{"formula": "(-111)-oriented monoclinic ZrO2 after surface hydroxylation (4.5 × 10¹⁴ OH/cm² in bridging sites)", "case": "O atom (in C4H13HfN2O; bonded to H and Hf, and to Zr of the surface) of the adsorbed product of the step O-Hf(NMe2)3* + H2O → O-Hf(NMe2)2(OH)* + HNMe2 (earlier: Hf(NMe2)4 binds at O-H and loses NMe2 as HNMe2), θ = 0.75 nm⁻²", "xc": "r²SCAN+rVV10", "remark": "the product may have lower forms", "bond length O-H [Å]": 0.96, "bond length O-Hf [Å]": 2.09, "bond length O-Zr (to the surface) [Å]": 2.22, "height above the adsorbate-free surface's top heavy atom [Å]": 0.9}
{"formula": "bare bixbyite In2O3(111)", "case": "surface O atom (bonded to H and 3 In; 0.1 Å above the adsorbate-free surface's top heavy atom) beside reacted HBr (split into Br (on In) and H (on O)), coverage 0.56 per nm²", "xc": "r²SCAN+rVV10", "remark": "other products may be lower", "bond length O-H [Å]": 0.96, "shortest bond length O-In [Å]": 2.28, "longest bond length O-In [Å]": 2.33}
{"formula": "(101) face of alpha-cristobalite SiO2 carrying 4.9 hydroxyls per square nanometre as single silanols", "case": "surface O atom (bonded to H and Si, and to Mg of the adsorbate; 0.5 Å below the adsorbate-free surface's top heavy atom) beside the adsorbed product of the step O-Mg(EtCp)* + O3 → O-Mg(EtCpO3)* (earlier: Mg(EtCp)2 binds at O-H and loses EtCp as EtCpH), θ = 0.61 nm⁻²", "xc": "r²SCAN+rVV10", "remark": "the product may have lower forms", "bond length O-H [Å]": 1.02, "bond length O-Si [Å]": 1.65, "bond length O-Mg (to the adsorbate) [Å]": 2.19}